Compound & Case & Theory & Remark & T_min of the ALD window (scan range 50–400 °C) [°C] \\
\hline
thermal ALD of Ru on Ru(10-15) using Ru(acac)2(CO)2 and N2H4 & doses: 10 Pa for 2 s then 100 Pa for 10 s, with 5 s purges, acac: acetylacetonate & a mean-field microkinetic model on rev-vdW-DF2 (worse than guessing on published processes) & this model missed its lab check; every site acts as a step edge in the model; the precursor already loosens a ligand as it lands; the model has no sink for the precursor's carbon, so any that stays limits growth; rests on which adsorbates are assumed to crowd each other; the precursor may go on decomposing, so the real window may end far lower; the film may be impure & 375 \\